Simulation summary

Q: What does r2SCAN+rVV10 give for the Mo/o-ZrO2/Mo stack in short circuit ((001)-oriented Pca2_1 film, (110)-oriented metal) (8 cation planes thick, bcc Mo strained to fit the film, abrupt single-domain model, polarization counted from cubic fluorite, with 1/2 O removed and 1/2 F added for each outermost cation at its top interface, polarized away from the top interface, planes counted from the interface that the polarization points away from) (remark: not checked against measurements)?
A: The cation–anion polar displacement along the film normal in cation plane 2 is 0.27 Å, the cation–anion polar displacement along the film normal in cation plane 3 is 0.28 Å, the cation–anion polar displacement along the film normal in cation plane 4 is 0.29 Å, the cation–anion polar displacement along the film normal in cation plane 5 is 0.29 Å, the cation–anion polar displacement along the film normal in cation plane 6 is 0.29 Å and the cation–anion polar displacement along the film normal in cation plane 7 is 0.29 Å.

Q: What does r2SCAN+rVV10 give for a ferroelectric o-phase (Pca21) Hf0.5Zr0.5O2 (001) layer between two grounded Ti-terminated TiN (111) contacts (8 cation planes thick, ordered alloy, rock-salt TiN strained to fit the film, abrupt single-domain model, polarization counted from cubic fluorite, polarized from bottom to top, with one added O atom in the top electrode, one per 79 Å², neutral cell, planes counted from the interface that the polarization points away from) (remark: not checked against measurements; an electrode reconstructed; the defect may be spread over several sites; the film became distorted at an interface)?
A: The cation–anion polar displacement along the film normal in cation plane 2 is 0.25 Å, the cation–anion polar displacement along the film normal in cation plane 3 is 0.26 Å, the cation–anion polar displacement along the film normal in cation plane 4 is 0.26 Å, the cation–anion polar displacement along the film normal in cation plane 5 is 0.26 Å, the cation–anion polar displacement along the film normal in cation plane 6 is 0.26 Å and the cation–anion polar displacement along the film normal in cation plane 7 is 0.18 Å.